Simulation summary

Cd2Hg3S3Se2 (space group Imm2), (010) surface, 4.2 Å film; PET-MAD-S 1.6 (machine-learned potential); surface energy per unit area 0.2 J/m^2
tetragonal neptunium osmium silicide NpOs2Si2 (space group I4/mmm), (1 0 0) surface plane, d_slab = 4.1 Å; PBEsol+SOC; surface energy per unit area 2.5 J/m^2
orthorhombic cesium palladium antimonide Cs2PdSb2 (space group Cmcm), (0 1 0) surface plane, d_slab = 22.6 Å; PET-OMat-S (machine-learned potential); surface energy per unit area 0.1 J/m^2
tetragonal Ti-In-Sn compound Ti5In2Sn (space group I4/mmm), (1 0 0) surface plane, d_slab = 4.1 Å; SevenNet-0 (machine-learned potential); surface energy per unit area 1.4 J/m^2
hexagonal Pt-Al compound Pt3Al2 (space group P63/mmc), (10-10) surface plane, d_slab = 9.3 Å; DFT (r2SCAN); surface energy per unit area 1.8 J/m^2
monoclinic Mg6SSe5 (space group C2/m), (0 1 0) surface plane, d_slab = 11.5 Å; DFT (PBEsol); surface energy per unit area 0.8 J/m^2
rhombohedral hafnium zinc nitride Hf2ZnN (space group R-3m), (11-20) surface plane, d_slab = 8.0 Å; r2SCAN+SOC (remark: doubtful: it includes the strain energy of another functional's geometry); surface energy per unit area 2.1 J/m^2
orthorhombic Sn2HfGeO8 (space group Cmmm), (1 0 0) surface plane, d_slab = 9.9 Å; MACE-MPA-0 (machine-learned potential); surface energy per unit area 1.0 J/m^2